Calculated properties

When zircon gadolinium vanadate is calculated with r2SCAN+SOC, the magnetic anisotropy constant is 0.24 MJ/m³ and the magnetic anisotropy energy is 0.13 meV per magnetic atom.
When rhombohedral Rb2KAu3As2 (R-3m, rhombohedral) is calculated with r2SCAN+rVV10, the field gradient Vzz (Au) is -47.4 ×10²¹ V/m², the field gradient's asymmetry (Au) is 0.18, the quadrupole coupling size (Au) is 627 MHz and the highest NQR line (Au) is 315 MHz.
We ran r2SCAN+SOC on tetragonal FeNi3Al4 (P4/mmm, tetragonal) and found that its orbital moments (spins along a, Fe) is 0.055 μB and its orbital moments (spins along c, Fe) is 0.054 μB.
When Nb on the Ga site in cubic Ba2GaNbO6 (Fm-3m, cubic) is calculated with r2SCAN with HSE06 band edges (remark: further charges may be stable), the zero phonon line (hole capture at charge +1) is 3.87 eV, the relaxation energy (hole capture at charge +1) is 0.74 eV, the mean phonon energy (hole capture at charge +1) is 89 meV, the lower bound on the Huang Rhys factor (hole capture at charge +1) is 8.3, the classical barrier to nonradiative capture (hole capture at charge +1) is 3.31 eV and the emission peak if radiative (hole capture at charge +1) is 3.13 eV.
When ScIr2Al (P4/mmm) is calculated with r²SCAN, the quadrupole coupling size (Ir) is 115 MHz and the highest NQR line (Ir) is 57.6 MHz.
We ran HSE06+SOC on rhombohedral magnesium indium selenide (R-3m, rhombohedral) and found that its undoped carriers of each sign (600 K) is 3.3e+14 per cm³.
When Ti on Y's site in orthorhombic Y2TiO5 (Pnma) (site 4c at 0.14 0.25 0.56) is calculated with r2SCAN with HSE06 band edges, the transition level above valence band (0/-1) is 4.54 eV and the transition level below conduction band (0/-1) is 0.65 eV.
We ran r²SCAN on a neutral Zr vacancy in ZrMo2O8 (Pmn21) (Zr-rich) and found that its unrelaxed formation energy is 19.67 eV.
When Li2HgP4O12 (P21/c) is calculated with r²SCAN, the field gradient Vzz (Hg) is -35.3 ×10²¹ V/m², the field gradient's asymmetry (Hg) is 0.64, the quadrupole coupling size (Hg) is 330 MHz and the highest NQR line (Hg) is 176 MHz.
When monoclinic Au2ZnAl (C2/m, monoclinic) is calculated with r²SCAN, the field gradient Vzz (Au) is 2.48 ×10²¹ V/m², the field gradient's asymmetry (Au) is 0.97, the quadrupole coupling size (Au) is 32.8 MHz and the highest NQR line (Au) is 18.8 MHz.
We ran HSE06 on a substitutionally disordered alloy of CdSnP0.2As1.8 (I-42d, tetragonal) and found that its theoretical band gap is 0.36 eV.
We ran r²SCAN on monoclinic GaAl3N4 (Pm, monoclinic) (remark: signs depend on the cell's orientation) and found that its Pockels coefficient (r62) is -0.38 pm/V, its Pockels coefficient (r53) is -0.37 pm/V and its Pockels coefficient (r23) is 0.17 pm/V.
We ran r²SCAN on tetragonal Au2ZrSn (I4/mmm, tetragonal) and found that its field gradient Vzz (Au) is -6.04 ×10²¹ V/m², its field gradient's asymmetry (Au) is 0.00, its quadrupole coupling size (Au) is 79.9 MHz and its highest NQR line (Au) is 39.9 MHz.
When cubic Ra2PuAmO6 (Fm-3m, cubic) is calculated with r2SCAN shifted to the HSE06 gap, the refractive index at 589 nm is 1.34.
We ran r²SCAN on the 197Au Mössbauer spectrum of Sr2Au6Ga3 (R-3c) and found that its quadrupole splitting (Au) is 2.41 mm/s, its field gradient Vzz (Au) is 21.3 ×10²¹ V/m² and its field gradient's asymmetry (Au) is 0.64.
We ran r²SCAN on orthorhombic Ag5PS4Cl2 (Amm2, orthorhombic) and found that its rms displacement along one axis at 0 K (Ag) is 0.060 Å, its rms displacement along one axis at 0 K (P) is 0.048 Å, its rms displacement along one axis at 0 K (S) is 0.055 Å and its rms displacement along one axis at 0 K (Cl) is 0.066 Å.
When tetragonal Cs2CuICl6 (I4/mmm, tetragonal) is calculated with r2SCAN+rVV10 shifted to the HSE06 gap, the direct absorption at 589 nm is 27 per μm.
We ran HSE06+SOC on holes in Al2GeO5 (Cmcm) and found that its highest power factor over relaxation time (300 K) is 34 ×10¹⁰ W/(m K² s), its highest power factor over relaxation time (600 K) is 51 ×10¹⁰ W/(m K² s) and its highest power factor over relaxation time (900 K) is 56 ×10¹⁰ W/(m K² s).
We ran r2SCAN with HSE06 band edges on Mn on In's site in InAlN2 (Pmc21) (in equilibrium with the phases into which the crystal would decompose) and found that its formation energy with Fermi level in mid gap is 1.07 eV.
We ran r2SCAN with HSE06 band edges on a substitutional vanadium impurity at the Zn site in hexagonal calcium zinc oxysulfide (P6_3mc, hexagonal) (growth conditions giving the lowest defect formation energy) (remark: further charges may be stable) and found that its formation energy with Fermi level at valence band top (charge +3) is -1.48 eV and its formation energy with Fermi level at valence band top (charge +2) is -1.40 eV.
When tetragonal Ca2Mg2As2O (I4/mmm, tetragonal) is calculated with HSE06+SOC, the undoped Seebeck coefficient (c, 900 K) is -182 μV/K.
When the 197Au Mössbauer spectrum of tetragonal Sr2AuZn3Ge4 (P-4m2, tetragonal) is calculated with r²SCAN, the quadrupole splitting (Au) is -0.75 mm/s, the field gradient Vzz (Au) is -7.03 ×10²¹ V/m² and the field gradient's asymmetry (Au) is 0.00.
We ran r²SCAN on the 193Ir Mössbauer spectrum of La2Ru4IrB4 (Fmmm) and found that its quadrupole splitting (Ir) is 3.69 mm/s, its field gradient Vzz (Ir) is 21.0 ×10²¹ V/m² and its field gradient's asymmetry (Ir) is 0.94.
When hexagonal perovskite Ba5Ta4O15 is calculated with r²SCAN, the electron polaron mass is 3.8 m_e.
We ran r²SCAN on the 193Ir Mössbauer spectrum of tetragonal Ti5Ru4Ir (P4/mmm, tetragonal) and found that its quadrupole splitting (Ir) is -1.87 mm/s, its field gradient Vzz (Ir) is -12.1 ×10²¹ V/m² and its field gradient's asymmetry (Ir) is 0.00.
When hexagonal InGaO3 is calculated with r²SCAN, the mean linear thermal expansion at 300 K is 5.6 ppm/K, the mean linear thermal expansion from 300 to 1000 K is 7.1 ppm/K, the fully quasi harmonic thermal expansion at 300 K is 5.8 ppm/K, the mean Gruneisen parameter at 300 K is 1.18, the thermal pressure at 300 K is 3.2 MPa/K and the zero point swelling is 0.70 % of volume.
When tetragonal Mn2Pd3Ag (P4/mmm, tetragonal) is calculated with r2SCAN+SOC, the orbital moments (spins along c, Mn) is 0.014 μB and the orbital moments (spins along a, Mn) is 0.013 μB.
We ran r²SCAN on tetragonal Rh4Ir (I4/m, tetragonal) and found that its field gradient Vzz (Ir) is 0.99 ×10²¹ V/m², its field gradient's asymmetry (Ir) is 0.00, its quadrupole coupling size (Ir) is 19.5 MHz and its highest NQR line (Ir) is 9.75 MHz.
When tetragonal BaCa2LaCo (P4/mmm, tetragonal) is calculated with r2SCAN+SOC, the magnetic anisotropy constant is -0.13 MJ/m³ and the magnetic anisotropy energy is -0.15 meV per magnetic atom.
When monoclinic Na2UPuN4 (P2/m, monoclinic) is calculated with r²SCAN, the sizes of spin moments (with spin-orbit coupling, Pu) is 3.40 μB and the net spin moment (with spin-orbit coupling) is 3.82 μB per formula unit.
When tetragonal Zr2CrNiIr2Al2 (P-4m2, tetragonal) is calculated with r²SCAN, the universal anisotropy index is 0.63.
When orthorhombic La2GdMg3Pt2Au (Amm2, orthorhombic) is calculated with r²SCAN, the quadrupole coupling size (Au) is 93.0 MHz and the highest NQR line (Au) is 46.8 MHz.